Computed values

compound, symmetry, system, method, remark, result
SrPdGa3, Cmcm, -, r²SCAN, -, ρ × λ (worst axis) 26.6 ×10⁻¹⁶ Ω m²
SnGaIn3, P21/m, -, r²SCAN, -, bare intraband plasma frequency ħω_p 7.07 eV; unscreened plasma energy (minimum over polarisation directions) 5.70 eV; lowest plasmon energy 11.88 eV; localised surface plasmon Q factor (−ε_1/ε_2) for 633 nm light 1.7; fraction of incident sunlight absorbed by an opaque specimen 14 %; light transmittance τ_v of a 10 nm layer 11 %
In9Au2Sr3, Immm, -, r²SCAN, -, interband ε_2 at 0.5 eV 68; interband ε_2 at 0.75 eV 63; interband ε_2 at 1 eV 47; interband ε_2 at 1.25 eV 35; interband ε_2 at 1.5 eV 31; interband ε_2 at 2 eV 24
Ba2USbSe6, P21/c, -, r²SCAN+rVV10, -, DOS-weighted average of E − E_VBM over occupied Sb 5s states -8.55 eV; occupation n_5p per Sb atom 2.4; occupation n_4p per Se atom 4.7; DOS-weighted average of E − E_VBM over occupied Se 4p states -2.11 eV
Nd2Mn3Cu9As7, P-6, -, r²SCAN, -, EFG V_zz (Mn) -1.15 ×10²¹ V/m²; Mn-site field-gradient asymmetry parameter 0.04; magnitude of the Mn quadrupole coupling constant 9.22 MHz; highest Mn NQR frequency 2.76 MHz
Ga2RuCa2, Immm, -, r²SCAN, -, shear modulus μ 26.5 GPa; elastic modulus 68.6 GPa; Poisson's ratio 0.30; theoretical density 4.84 g/cm^3; bulk modulus under hydrostatic loading 55.8 GPa; A^U 4.0
InPd3Ba4, Pmm2, -, r²SCAN, -, bare intraband plasma frequency ħω_p 2.42 eV; unscreened plasma energy (minimum over polarisation directions) 1.43 eV; lowest plasmon energy 6.13 eV; fraction of incident sunlight absorbed by an opaque specimen 51 %; light transmittance τ_v of a 10 nm layer 38 %; bandwidth of hyperbolic dispersion 0.00 eV
Hf2RhIr, Cmcm, -, r²SCAN, "metallic, and in good metals electrons carry most of the heat", Pugh's ductility index (B/G) 2.83; longitudinal speed of sound 4.39 km s⁻¹; transverse acoustic velocity 2.15 km s⁻¹; average sound velocity 2.42 km s⁻¹; Debye temp. 276 K; amorphous limit of the lattice thermal conductivity 0.71 W m⁻¹ K⁻¹
TlCa7Li2N2, Cmmm, -, r²SCAN, -, electron population outside the atomic regions per formula unit 3.56
Nb6EuK2F18, R-3, -, r²SCAN, -, saturation magnetization 0.20 T
La2Pd6Si, P-3m1, -, r²SCAN, -, optical reflectivity R at 450 nm 46 %; optical reflectivity R at 550 nm 51 %; optical reflectivity R at 633 nm 51 %; optical reflectivity R at 650 nm 50 %
PtMg3Ca, P21/m, -, r²SCAN, -, Ca 3d projected DOS at the Fermi level (states/eV per Ca atom) 0.44; Pt 5d projected DOS at the Fermi level (states/eV per Pt atom) 0.14
CuZr2Sc, Immm, -, r²SCAN, -, interband ε_2 at 3 eV 13; interband ε_2 at 5 eV 8.0
K2ReS4, P21/m, -, r²SCAN+rVV10, -, calculated band gap E_g 0.00 eV
CuPd6W, P4/mmm, -, r²SCAN, -, occupation n_5d per W atom 4.6; centroid of the occupied W 5d PDOS (E_F = 0) -3.56 eV; occupation n_4d per Pd atom 9.3; centroid of the occupied Pd 4d PDOS (E_F = 0) -3.12 eV; occupation n_3d per Cu atom 9.8; centroid of the occupied Cu 3d PDOS (E_F = 0) -1.88 eV
SrMg3Pd2, P6/mmm, -, r²SCAN, -, optical reflectivity R at 450 nm 46 %; optical reflectivity R at 550 nm 74 %; optical reflectivity R at 633 nm 81 %; optical reflectivity R at 650 nm 82 %
Ba2LiGe3, Fddd, -, r²SCAN, -, EFG V_zz (Li) 0.26 ×10²¹ V/m²; Li-site field-gradient asymmetry parameter 0.06; magnitude of the Li quadrupole coupling constant 0.254 MHz; highest Li NQR frequency 0.127 MHz
Sr3Y3MgS8, R-3m, -, r²SCAN+rVV10, -, ħω_p 2.49 eV; root-mean-square Fermi velocity 5.32 ×10⁵ m/s; figure of merit ρ_0λ 42.3 ×10⁻¹⁶ Ω m²; lowest free-carrier plasma energy 2.44 eV; maximum plasma energy ħω_p 2.52 eV; electrical resistivity times electron mean free path (ρ·λ) for transport along the best axis 42.0 ×10⁻¹⁶ Ω m²
InRu2La2, Immm, Mössbauer signal from 99Ru nuclei, r²SCAN, -, δ(Ru) relative to metallic Ru 0.03 mm/s; Ru quadrupole interaction eQV_zz -0.08 mm/s; EFG V_zz (Ru) -0.99 ×10²¹ V/m²; Ru-site field-gradient asymmetry parameter 0.36
MnB12H12, C2/m, -, r²SCAN+rVV10, -, calculated minimum direct energy gap 3.53 eV
Cu5SrP2, Immm, -, r²SCAN, -, Sr 4d projected DOS at the Fermi level (states/eV per Sr atom) 0.38; Cu 3d projected DOS at the Fermi level (states/eV per Cu atom) 0.12; P 3p projected DOS at the Fermi level (states/eV per P atom) 0.36
LiNa2RbCl4, Cmcm, -, r²SCAN+rVV10 shifted to the HSE06 gap, -, "E_onset (direct absorption, α = 1/μm) 6.64 eV; calculated absorption onset relative to the band gap 0.07 eV; E_onset (direct absorption, α = 10/μm) 7.38 eV; coefficient of direct absorption for 589 nm light 0.00 per μm; ideal solar conversion efficiency of a 0.5 micron thick PV cell without phonon-assisted absorption 0.0 %"
Ga2Au13, P-1, -, r²SCAN, -, cell volume per atom 17.9 A^3/atom
Al3Sr2Si, Pmm2, -, r²SCAN, -, ρ × λ (worst axis) 35.6 ×10⁻¹⁶ Ω m²
Sr2Rh3AuBi4, P-4m2, -, r²SCAN+rVV10, -, lightness (L*) 75; colour parameter a* -2; b* value 19; chroma C* 20
CrAgRbO4, P31c, -, r²SCAN, -, occupation n_2p per O atom 4.8; DOS-weighted average of E − E_VBM over occupied O 2p states -2.82 eV
NaGdN4H8, C2/c, -, r²SCAN shifted to the HSE06 gap, -, refractive index in the long-wavelength limit 1.69; electronic dielectric constant 2.87; refractive index n (λ = 589 nm) 1.72; static electronic birefringence 0.037; Δn(589 nm) 0.045; reciprocal dispersive power 33
BaMgZn2Al, I4mm, -, r²SCAN, -, Re(ε) at 633 nm -14; ε″(633 nm) 18
MnTeF2, R-3m, -, r²SCAN+U+rVV10, -, magnetic moment 1.25 Bohr magnetons per atom
L12 Pt3Ni, -, -, r²SCAN, -, mean net atomic charge of Ni from Bader analysis 0.55 e; mean net atomic charge of Pt from Bader analysis -0.18 e
Sc6P2S, P21/c, -, r²SCAN, -, C46 0.5 GPa
BiAlGeO5, C2/c, -, r²SCAN, -, occupation n_4s per Ge atom 0.5; DOS-weighted average of E − E_VBM over occupied Ge 4s states -7.64 eV; occupation n_4p per Ge atom 1.0; DOS-weighted average of E − E_VBM over occupied Ge 4p states -4.66 eV; occupation n_2p per O atom 5.1; DOS-weighted average of E − E_VBM over occupied O 2p states -2.90 eV